DFT results

We ran SG4 on cubic perovskite CsYbCl3 (Pm-3m) (remark: without LO-TO splitting) and found that its highest-frequency Γ mode without LO–TO splitting is 232 cm-1. When MgRhZnGa (F-43m) is calculated with DFT-PBEsol (remark: without LO-TO splitting), the highest-frequency Γ mode without LO–TO splitting is 293 cm-1. We ran SevenNet-0 (machine-learned potential) on InGa3P3Sb (R3m) ((0001) in-plane biaxial strain of -0.5%) (remark: without LO-TO splitting) and found that its highest-frequency Γ mode without LO–TO splitting is 344 cm-1. We ran DFT-HSE06 on GaAlSSe2 (Cc) (-3% biaxial strain in the (001) plane) (remark: without LO-TO splitting) and found that its highest-frequency Γ mode without LO–TO splitting is 495 cm-1. When La2AgIn3 (P3m1) (at a pressure of 1.5 GPa) is calculated with DFT-r2SCAN (remark: without LO-TO splitting), the highest-frequency Γ mode without LO–TO splitting is 159 cm-1. We ran DFT-PBEsol on Ba2SrLa3Ca6 (I4mm) ((110) in-plane biaxial strain of -1.5%) (remark: without LO-TO splitting) and found that its highest-frequency Γ mode without LO–TO splitting is 155 cm-1. We ran MACE-MPA-0 (machine-learned potential) on Mo4WRu3 (P4/mmm) (remark: without LO-TO splitting) and found that its highest-frequency Γ mode without LO–TO splitting is 181 cm-1. We ran DFT-HSE06 on Zn3CdBi2P2N8 (P1) (remark: without LO-TO splitting) and found that its highest-frequency Γ mode without LO–TO splitting is 957 cm-1. When Ag2CdGeTe4 (I-42m) is calculated with PET-OMAD-S+D3(BJ) (machine-learned potential) (remark: without LO-TO splitting), the highest-frequency Γ mode without LO–TO splitting is 226 cm-1. When HfNbRuZn (I4/mmm) is calculated with MACE-MPA-0 (machine-learned potential) (remark: doubtful: it relaxed to a cell whose proportions differ from the given one's by over 8%; without LO-TO splitting), the highest-frequency Γ mode without LO–TO splitting is 200 cm-1. When AgAlSSe (Pm) is calculated with rVV10 (remark: without LO-TO splitting), the highest-frequency Γ mode without LO–TO splitting is 451 cm-1. We ran EAM (force field) on Mg2PdAl (P63/mmc) (remark: without LO-TO splitting) and found that its highest-frequency Γ mode without LO–TO splitting is 304 cm-1.